Simulation summary

| Crystal | Symmetry | System | Method | Remark | Result |
|---|---|---|---|---|---|
| HfO2 | Pca21 | Se on O's site, on the 4a site with 3 Hf + 1 O neighbours at a mean 2.21 Å | r2SCAN | this charge state isn't settled | distance from the Se atom to its nearest neighbour, Hf (charge -4) 2.45 Å; displacement of the Se atom from the lattice site (charge -4) 0.41 Å |
| the reaction CH2C* + O* → CHC* + OH* on Ru(0001) | - | - | r²SCAN+rVV10//rev-vdW-DF2 | the same calculation in rev-vdW-DF2 missed its lab check | activation barrier from the separately adsorbed reactants 1.95 eV |
| clean amorphous InGaZnO4 | - | surface O atom (bonded to 2 Ga, and to Cl of the adsorbate; 0.3 Å below the adsorbate-free surface's top heavy atom) beside intact adsorbed Cl2, adsorbed at an areal density of 0.86/nm² | r²SCAN on r²SCAN+rVV10 geometries | one small patch, and a learned potential made the glass; partly dissociated, with a bond stretched by over 18%; at best metastable, as a reacted form is lower | Bader charge of O (ground state) -0.94 e; Bader charge of O (with the core hole, counting its charge) -0.66 e |
| diamond cubic Si | Fd-3m | Zn_Si–Sn_Si center, charge -1, spin 1/2, about C3v symmetry, nucleus: Si with 3 Si at 2.34 to 2.35 Å and 1 Sn at 2.53 Å, 2.53 Å from the atom with the most spin, mean of 3 alike | r²SCAN on HSE06 geometries | the isotropic part lacks core polarization | isotropic ²⁹Si hyperfine coupling a -6.61 MHz; axial ²⁹Si hyperfine coupling b (A∥ = a + 2b) -3.58 MHz |
| H2O + SiH3(GeH3) → SiH3(OH) + GeH4 (in water) | - | pure water as a continuum only, non-dissociated solutes at 1 mol/L | ωB97M-V/C-PCM//B3LYP-D4 | checked against only a few measurements | Gibbs energy of reaction at 25 °C -72.0 kJ/mol |
| Al(CH3)2I adsorbed on Mo(111) | - | - | rev-vdW-DF2 | this method missed its lab check on binding energies; some starts fell apart, so it may be short-lived | harmonic free energy of adsorption at 10 Pa (200 °C) -2.08 eV; harmonic free energy of adsorption at 10 Pa (300 °C) -1.78 eV; harmonic free energy of adsorption at 10 Pa (400 °C) -1.48 eV |
| amorphous SiO2 bearing 4.1 OH per nm², with adsorbed XeF2 | - | coverage 0.69 per nm², reacted: split into XeF (on O) and F (on Si), 1 Xe-F bond opened | RPBE-D3//r²SCAN+rVV10 | the same calculation in r2SCAN+rVV10 missed its lab check; one small patch, and a learned potential made the glass; the surface is metastable, as it has a lower form; other products may be lower | reactive adsorption energy from the gas (negative if exothermic) -0.97 eV |
| β-Si3N4(0001) with 6.0 OH and 6.0 NH per nm² | - | tetrakis(dimethylamido)hafnium adsorbed on a full inhibitor layer of bis(dimethylamino)dimethylsilane (bound by SiMe2(NMe2)2 + H* → SiC4H12N* + C2H7N; 2.0 per nm²), less one molecule per cell,, 1.50 nm² cell | transition-state theory on rev-vdW-DF2//r²SCAN+rVV10 | not checked against measurements; the slab has a lower form; with estimated vibrations | Arrhenius activation energy of molecular desorption (250 °C) 0.90 eV; log10 of the rate constant of molecular desorption in s⁻¹ (150 °C) 8.3; log10 of the rate constant of molecular desorption in s⁻¹ (250 °C) 10.4; log10 of the rate constant of molecular desorption in s⁻¹ (350 °C) 11.8 |
| bixbyite In2O3 | Ia-3 | point defect P_O, 1×10²⁰ cm⁻³ defects in the +5 charge state, P displaced on relaxation into an interstitial–vacancy-like pair, without phonon–carrier scattering | HSE06 (partly with r²SCAN force constants) + T-matrix and Boltzmann transport | the same calculation in r2SCAN missed its lab check on dopants that give free carriers; the defect's scattering is probably a little low; may not be converged in the phonon mesh; rough, as an atom is too loosely held to be harmonic | lattice thermal conductivity at 200 K 7.30 W/(m K); lattice thermal conductivity at 400 K 4.85 W/(m K); lattice thermal conductivity at 600 K 3.86 W/(m K) |
| reaction Rh(CH2CHCHCH2)(Cp)* + O* → Rh(Cp)* + CH2CHCHCH2O* on Rh(211) | - | - | RPBE//rev-vdW-DF2 | the path may rise further; a much lower path may exist; only an estimate, as no saddle converged | activation barrier from the separately adsorbed reactants 1.46 eV |
| polar orthorhombic O2Zr | - | point defect Cu_Zr | HSE06 | this method missed its lab check on levels | emission width at 300 K (hole capture at charge -3) 0.77 eV |
| MoNTa | P4/nmm | r²SCAN geometry | LAK + Boltzmann transport with a constant mean free path | the same calculation in r2SCAN missed its lab check; the lattice has imaginary phonons at 295 K in one or more functionals; so anisotropic that a polycrystal's value can lie far from the mean | apparent carrier density from the size of the mean Hall coefficient at 295 K 2.15 ×10²² cm⁻³; Hall mobility at 295 K per nm of mean free path 2.16 cm²/(V s) |
| gas-phase ion-pair dissociation e⁻ + YOCl → YO⁺ + Cl⁻ + e⁻ | - | - | ωB97M-V//ωB97X-D3(BJ) | not checked against measurements | thermochemical threshold energy at 0 K 7.19 eV |
| GaAs (space group F-43m) doped with 3.4×10²⁰ cm⁻³ N occupying 1.56% of the As sublattice | - | periodically doped with neutral impurities, r2SCAN cell parameters from before doping, excluding SOC | TASK on r²SCAN geometries | not checked against measurements | energy of the conduction valley at L relative to the band edge (undoped host) 0.338 eV |
| V_O defect in amorphous In-Ga-Zn oxide, In/Ga/Zn = 3/2/1 | - | n = 32 electron-trap sites, EF = E_CBM | HISS | a learned potential made the glass; not checked against measurements | share of sites whose stable charge is 0 59 %; share of sites whose stable charge is +2 41 % |
| a-In–Ga–Zn–O with cation ratio In:Ga:Zn = 1:2:1 | - | O atom (bonded to 2 In and 1 Ga; 3.67 Å from the defect) at interstitial H (charge -1; as a hydroxyl; nearest metals Ga at 2.4 Å, Zn at 2.5 Å, Zn at 2.5 Å, In at 2.6 Å and Ga at 2.8 Å) | r2SCAN | not checked against measurements; a learned potential made the glass; metals trap two of the electrons, and in HSE06 such forms are almost never as stable as charge +1; without the cell's charged background, about 0.2 eV higher per unit of positive charge; with the core hole its sign may differ | initial-state O 1s binding-energy shift (relative to its element's mean in the defect-free film) -0.32 eV; initial-state O 1s binding-energy shift (relative to the same atom without the defect) -0.11 eV |